Simulation summary

WC-type NbN (P-6m2), +1% biaxial strain parallel to (0001) by LDA => lowest Γ-point phonon frequency excluding acoustic modes (imaginary reported as negative) 522.3 cm^-1
W2Mo2STe7 (Pm) by rev-vdW-DF2 (remark: doubtful) => hole effective mass (harmonic mean over directions) 2.232 m_e
AgTe3 (Im-3m) by PBE => unit-cell edge length a 6.146 angstrom, D_calc 7.020 g/cm^3, ⟨dNN⟩ 3.073 angstrom, smallest first-neighbour distance of silver 3.073 angstrom, longest Ag–X distance (X = first-shell neighbor) 3.073 angstrom
ScHf2Nb (Pmm2) by SevenNet-0 (machine-learned potential) (remark: doubtful: it relaxed to a cell whose proportions differ from the given one's by over 8%) => lowest Γ-point phonon frequency excluding acoustic modes (imaginary reported as negative) 43.40 cm^-1
ZnSiO3 (R32) by MACE-MPA-0 (machine-learned potential) => c44 78.93 GPa
LiCH3O3 (Pna2_1), under biaxial strain of -1.5% in the (001) plane, other dimensions fixed by PBE+D3(BJ) (remark: without LO-TO splitting) => highest Γ-point phonon frequency 3371 cm^-1
NbVCSi (P4/mmm) by PBEsol => DOS near EF (about ±0.2 eV) 0.664 states/eV per atom, mean carrier speed at the Fermi energy 4.327 10⁵ m/s
TiSi5N8 (I-4), under 3 GPa pressure by LDA (remark: doubtful) => hole effective mass (harmonic mean over directions) 1.521 m_e